First-principles data

- the reaction CCHCHCHC* → CHCHC* + CHC* on Al-terminated D023-ZrAl3(110): rev-vdW-DF2 r‡(C–C), breaking bond 2.12 Å, ν‡ (magnitude of the imaginary frequency, fixed slab) 368 cm^-1, net atomic Bader charges summed over the adsorbate in the transition state -4.74 e, E$_{ZPE}$(TS) − E$_{ZPE}$(IS) -0.13 eV
- scission of a ring bond in cyclo[CCCHCH(O)CH]*, yielding CHCCCHCHO*, on Rh(100): rev-vdW-DF2 r‡(C–C), breaking bond 2.27 Å, ν‡ (magnitude of the imaginary frequency, fixed slab) 396 cm^-1, net atomic Bader charges summed over the adsorbate in the transition state -0.72 e, E$_{ZPE}$(TS) − E$_{ZPE}$(IS) -0.11 eV